DFT results

| Compound | System | Theory | VBM depth below vacuum [eV] |
|---|---|---|---|
| vacancy-ordered double perovskite Cs2PbCl6 | (110) face, film 11.5 angstroms in thickness | DFT-PBE | 7.3 |